Formula	System	Method	Remark	Energy relative to the polar orthorhombic Pca2_1 phase [meV per formula unit]
tetragonal P42/nmc HfO₂ with Bi substituting 6.25% of the cation sites and charge-compensating vacancies on 1.56% of the O sites	zero stress, one Hf₃₀Bi₂O₆₃ special quasirandom structure (SQS)	PBEsol	the same calculation in r2SCAN+rVV10 missed its lab check; the tetragonal cell is distorted, and is tetragonal only on average	38.2
Sc,F-codoped t-HfO₂ (P42/nmc) with 3.12% Sc on the cation sublattice and 1.56% F on the anion sublattice	zero stress, one Hf₃₁ScO₆₃F special quasirandom structure (SQS)	r²SCAN+rVV10	this method missed its lab check	83.2
antipolar orthorhombic Hf₀.₅Zr₀.₅O₂ (Pbca) with 3.12 cat.% La, 3.12 cat.% Ga and charge-compensating oxygen vacancies (1.56% of O sites)	zero stress, one Hf₁₅Zr₁₅LaGaO₆₃ special quasirandom structure (SQS)	PBEsol	not checked against measurements	-15.6
tetragonal P42/nmc Hf₀.₅Zr₀.₅O₂ with Be substituting 9.38% of the cation sites and charge-compensating vacancies on 4.69% of the O sites	zero stress, one Zr₁₅Hf₁₄Be₃O₆₁ special quasirandom structure (SQS)	HSE06 on r²SCAN+rVV10 geometries	the same calculation in r2SCAN+rVV10 missed its lab check	-69.3
tetragonal Hf₀.₅Zr₀.₅O₂ (P42/nmc) with cation sites 12.5% occupied by V and 3.12% vacant as charge compensation	zero stress, one Zr₁₄Hf₁₃V₄O₆₄ special quasirandom structure (SQS)	HSE06 on r²SCAN+rVV10 geometries	the same calculation in r2SCAN+rVV10 missed its lab check; the tetragonal cell is distorted, and is tetragonal only on average	-32.0
Hf₀.₅Zr₀.₅O₂ with the monoclinic P21/c structure and 3.12% cationic substitution by Ti	zero stress, one Zr₁₆Hf₁₅TiO₆₄ special quasirandom structure (SQS)	PBEsol	not checked against measurements	-58.0
tetragonal P42/nmc HfO₂ with La substituting 12.5% of the cation sites and charge-compensating vacancies on 3.12% of the O sites	zero stress, one Hf₂₈La₄O₆₂ special quasirandom structure (SQS)	r²SCAN	the same calculation in r2SCAN+rVV10 missed its lab check; the tetragonal cell is distorted, and is tetragonal only on average; nearer to cubic than to tetragonal	-9.6
antipolar orthorhombic Hf₀.₅Zr₀.₅O₂ (Pbca) with 6.25 cat.% La, 6.25 cat.% Y and charge-compensating oxygen vacancies (3.12% of O sites)	zero stress, one Hf₁₄Zr₁₄La₂Y₂O₆₂ special quasirandom structure (SQS)	HSE06 on r²SCAN+rVV10 geometries	not checked against measurements	4.1
tetragonal ZrO₂ in P42/nmc with Gd at 6.25% and Ce at 3.12% of the cation sites and O vacancies at 1.56% of the O sites for charge neutrality	zero stress, one Zr₂₉Gd₂CeO₆₃ special quasirandom structure (SQS)	r²SCAN+rVV10	this method missed its lab check	-4.8
tetragonal HfO₂ in P42/nmc with La at 6.25% and Gd at 6.25% of the cation sites and O vacancies at 3.12% of the O sites for charge neutrality	zero stress, one Hf₂₈La₂Gd₂O₆₂ special quasirandom structure (SQS)	r²SCAN+rVV10	this method missed its lab check; the tetragonal cell is distorted, and is tetragonal only on average	-16.6
lutetium and tantalum co-doped HfO₂, antipolar orthorhombic phase (Pbca), at 12.5% and 12.5% of cation sites, respectively	zero stress, one Hf₂₄Lu₄Ta₄O₆₄ special quasirandom structure (SQS)	HSE06 on r²SCAN+rVV10 geometries	not checked against measurements	-11.3
yttrium and fluorine co-doped monoclinic HfO₂ (P21/c) with cation-site and anion-site dopant fractions of 6.25% and 3.12% respectively	zero stress, one Hf₃₀Y₂O₆₂F₂ special quasirandom structure (SQS)	r²SCAN	not checked against measurements	-52.9
monoclinic (P21/c) ZrO2 with In on 6.25% of the cation sites and compensating vacancies on 1.56% of the O sites	stress-free, one quasi-random Zr30In2O63 cell	LDA	not checked against measurements	-35.7
Fe-doped antipolar orthorhombic Pbca HfO₂ with 12.5% Fe on the cation sites and 3.12% charge-compensating O vacancies on the O sites	zero stress, one Hf₂₈Fe₄O₆₂ special quasirandom structure (SQS)	r²SCAN	not checked against measurements; an electronic state is unsure	-1.9
Hf₀.₅Zr₀.₅O₂ with the monoclinic P21/c structure and 6.25% cationic substitution by Te	zero stress, one Hf₁₅Zr₁₅Te₂O₆₄ special quasirandom structure (SQS)	r²SCAN	not checked against measurements	-56.6
monoclinic HfO₂, space group P21/c, doped with yttrium (12.5% of cation sites) and containing 3.12% compensating oxygen vacancies	zero stress, one Hf₂₈Y₄O₆₂ special quasirandom structure (SQS)	LDA	not checked against measurements	-21.2
antipolar orthorhombic Hf₀.₅Zr₀.₅O₂ (Pbca) with 6.25 cat.% Gd, 6.25 cat.% Ga and charge-compensating oxygen vacancies (3.12% of O sites)	zero stress, one Hf₁₄Zr₁₄Gd₂Ga₂O₆₂ special quasirandom structure (SQS)	PBEsol	not checked against measurements	1.6
monoclinic Hf₀.₅Zr₀.₅O₂, space group P21/c, doped with samarium (12.5% of cation sites) and containing 3.12% compensating oxygen vacancies	zero stress, one Hf₁₄Zr₁₄Sm₄O₆₂ special quasirandom structure (SQS)	r²SCAN	not checked against measurements; the polar phase is strongly distorted	-26.1
6.25 cat.% Y-doped tetragonal (P42/nmc) ZrO₂ with charge-compensating vacancies on 1.56% of the oxygen sites and the dopants filling consecutive cation planes perpendicular to the c axis of the polar phase	Zr₃₀Y₂O₆₃ periodic cell, no epitaxial constraint, relaxed lattice	r²SCAN+rVV10	this method missed its lab check	-2.7
ZrO₂ in the monoclinic P21/c phase	at the equilibrium lattice parameters	r²SCAN+rVV10	not checked against measurements	-34.2
monoclinic Hf₀.₅Zr₀.₅O₂, space group P21/c, doped with strontium (6.25% of cation sites) and containing 3.12% compensating oxygen vacancies	zero stress, one Hf₁₅Zr₁₅Sr₂O₆₂ special quasirandom structure (SQS)	r²SCAN	not checked against measurements	-29.2
monoclinic (P21/c) HfO2 with In on 12.5% of the cation sites and Nb on 12.5% of the cation sites	stress-free, one quasi-random Hf24In4Nb4O64 cell	PBEsol	not checked against measurements	-46.1
non-polar Pbcn phase of Hf₀.₅Zr₀.₅O₂ with 12.5% of the cations replaced by Lu and 12.5% by Nb	zero stress, one Hf₁₂Zr₁₂Lu₄Nb₄O₆₄ special quasirandom structure (SQS)	r²SCAN	not checked against measurements	26.4
Sn-doped orthorhombic Pbcn Hf₀.₅Zr₀.₅O₂ with 18.8% of cation sites doped	zero stress, one Hf₁₃Zr₁₃Sn₆O₆₄ special quasirandom structure (SQS)	HSE06 on r²SCAN+rVV10 geometries	not checked against measurements	-51.0
antipolar orthorhombic HfO₂ (Pbca) with 6.25 cat.% Al, 6.25 cat.% Sc and charge-compensating oxygen vacancies (3.12% of O sites)	zero stress, one Hf₂₈Al₂Sc₂O₆₂ special quasirandom structure (SQS)	HSE06 on r²SCAN+rVV10 geometries	not checked against measurements	1.5
Ti-substituted ZrO₂ with the tetragonal P42/nmc structure and an Ti cation fraction of 9.38%	zero stress, one Zr₂₉Ti₃O₆₄ special quasirandom structure (SQS)	LDA	the same calculation in r2SCAN+rVV10 missed its lab check	0.4
tetragonal (P42/nmc) ZrO2 with Gd on 3.12% of the cation sites and Ta on 3.12% of the cation sites	stress-free, one quasi-random Zr30GdTaO64 cell	r²SCAN+rVV10	this method missed its lab check	23.5
Al,F-codoped t-ZrO₂ (P42/nmc) with 6.25% Al on the cation sublattice and 3.12% F on the anion sublattice	zero stress, one Zr₃₀Al₂O₆₂F₂ special quasirandom structure (SQS)	r²SCAN	the same calculation in r2SCAN+rVV10 missed its lab check	5.2
lanthanum and tantalum co-doped HfO₂, antipolar orthorhombic phase (Pbca), at 3.12% and 3.12% of cation sites, respectively	zero stress, one Hf₃₀LaTaO₆₄ special quasirandom structure (SQS)	PBEsol	not checked against measurements	-16.9
monoclinic P21/c Hf₀.₅Zr₀.₅O₂ with 3.12% Ge substitution on the cation sublattice and 3.12% uncompensated vacancies on the O sublattice	zero stress, one Zr₁₆Hf₁₅GeO₆₂ special quasirandom structure (SQS)	HSE06 on r²SCAN+rVV10 geometries	not checked against measurements	-65.9
dual cation-doped m-HfO₂ (P21/c) with Y on 12.5% and Ce on 6.25% of cation sites and charge-compensating vacancies on 3.12% of O sites	zero stress, one Hf₂₆Y₄Ce₂O₆₂ special quasirandom structure (SQS)	HSE06 on r²SCAN+rVV10 geometries	not checked against measurements; the polar phase is strongly distorted	-23.1
nonpolar Pbcn phase of HfO₂ with 12.5% cation-site Nb and 6.25% anion-site N substitution	zero stress, one Hf₂₈Nb₄O₆₀N₄ special quasirandom structure (SQS)	r²SCAN	not checked against measurements	8.7